Calculated properties

fourth transition state in the aqueous cleavage of the Si-O bond of Si(NH2)2(OH)-OSiH3 (a cluster model of silicon oxynitride) by water (helped by NH3), 3 further explicit waters, etchant at 1 mol/L, associative path; at this point: 2 H transfers by ωB97M-V/SMD//B3LYP-D4 → WBI of the Si–O bond to the leaving group 0.67, IAO charge on the central Si atom 1.83 e, leaving O atom charge (IAO) -1.02 e
third transition state in the aqueous cleavage of the Si-O bond of Si(OH)F2-OH by H2PO4⁻, 3 further explicit waters, etchant at 1 mol/L, associative path; at this point: Si-O breaks by ωB97M-V/SMD//B3LYP-D4 → WBI of the Si–O bond to the leaving group 0.22, IAO charge on the central Si atom 2.01 e, leaving O atom charge (IAO) -0.74 e
first transition state in the aqueous cleavage of the Si-O bond of SiF3-OSiH3 (a cluster model of SiO2) by acetic acid, 3 further explicit waters, etchant at 1 mol/L, associative path; at this point: Si-O forms by ωB97M-V/SMD//B3LYP-D4 → WBI of the Si–O bond to the leaving group 0.76, IAO charge on the central Si atom 2.08 e, leaving O atom charge (IAO) -1.02 e, WBI of the forming Si–O bond 0.20
intermediate 2 of the F⁻-induced Si-O bond cleavage of Si(OSiH3)F2-OSiH3, a cluster model of SiO2, in water, 6 further explicit waters, etchant at 1 mol/L, associative path; at this point: adduct by ωB97M-V/SMD//B3LYP-D4 → WBI of the Si–O bond to the leaving group 0.55, IAO charge on the central Si atom 1.92 e, leaving O atom charge (IAO) -1.01 e